Computed values

Compound  Space group  System  Method  Remark  Result
monoclinic zirconia  P21/c, monoclinic  complex of tantalum substituting for zirconium and carbon substituting for oxygen, charge state -1, at the O site coordinated by 4 Zr at 2.15–2.27 Å  r2SCAN  such values missed their lab check, which had only other elements  initial-state Zr 3d BE shift vs. pristine bulk (one atom, 2.6 Å from defect center) -0.73 eV; initial-state Zr 3d BE shift vs. pristine bulk (one atom, 2.7 Å from defect center) -0.69 eV; initial-state Zr 3d BE shift vs. pristine bulk (one atom, 3.0 Å from defect center) -0.55 eV; initial-state Zr 3d BE shift vs. pristine bulk (one atom, 5.3 Å from defect center) -0.24 eV
zircon (ZrSiO4)  -  complex of a hydrogen interstitial and aluminum substituting for silicon, charge state 0  r2SCAN  such values missed their lab check, which had only other elements  initial-state Zr 3d BE shift vs. pristine bulk (one atom, 2.7 Å from defect center) 0.02 eV; initial-state Zr 3d BE shift vs. pristine bulk (one atom, 3.1 Å from defect center) 0.12 eV; initial-state Zr 3d BE shift vs. pristine bulk (one atom, 3.6 Å from defect center) -0.21 eV; initial-state Zr 3d BE shift vs. pristine bulk (one atom, 3.8 Å from defect center) 0.06 eV; initial-state Zr 3d BE shift vs. pristine bulk (one atom, 4.4 Å from defect center) -0.25 eV
ordered Hf0.5Zr0.5O2  Pc, monoclinic  complex of nitrogen substituting for oxygen and lanthanum substituting for zirconium, +2 charge state, polar o-phase, Hf and Zr ordered on alternate (001) planes, O site with O–Hf = 2.04–2.13 Å (×2) and O–Zr = 2.17 Å (×1)  r2SCAN  such values missed their lab check, which had only other elements  initial-state Zr 3d BE shift vs. pristine bulk (one atom, 4.6 Å from defect center) 0.54 eV